Calculated properties

Q: What does r2SCAN + T-matrix and Boltzmann transport give for interstitial F in 3C-SiC in F-43m (charge -1, no free-carrier scattering, 1e20 defects/cm³, 300 K, relaxation-time approximation) (remark: this method missed its lab check on dopants that give free carriers; the defect's scattering is probably a little low; may not be converged in the phonon mesh)?
A: The phonon frequency at 50% thermal conductivity accumulation is 3.8 THz and the phonon mean free path at 50% cumulative thermal conductivity is 960 nm.